First-principles data

Q: What does HSE06+D3(BJ) give for Sn substituting for Se (site 1 of 4) in TaSe2 (space group P-6m2) (1 in 32) (remark: doubtful: the cells may differ in a second way, such as a distortion that only some of them made, so their differences needn't come from the stated change)?
A: The DOS within ~0.4 eV of EF is 0.369 states/eV per atom.